Calculated properties

PBEsol ΔSCF on r2SCAN+rVV10 geometries gives a surface In atom (bonded to 5 O; 1.3 Å below the adsorbate-free surface's top heavy atom) beside the adsorbed product of the step O-H* + ZrCp(NMe2)3 → O-Zr(C5H5)(NMe2)2* + HNMe2 on hydroxylated bixbyite In2O3(111), with 3.4 bridging OH per nm² (coverage 0.56 per nm²) (remark: its lab check passed, but had no case like this; its calibration, in a metal, may not carry over; the product may have lower forms) a BE(In 3d5/2) relative to E$_{vac}$ of the surface prior to adsorption (single-line experimental calibration) of 448.34 eV.